Simulation summary

[r²SCAN+U] orthorhombic RbCe2O4 (Cmcm, No. 63): formation energy = -3.22 eV atom⁻¹
[r²SCAN+U] monoclinic K4NiPd3O8 (C2/m, No. 12): formation energy = -1.11 eV atom⁻¹
[DFT-r2SCAN] tetragonal Ba5Ca3 (P4/mmm, No. 123): formation energy = 0.01 eV atom⁻¹
[DFT-r2SCAN] tetragonal MgNbNi2 (P4/mmm, No. 123): formation energy = -0.12 eV atom⁻¹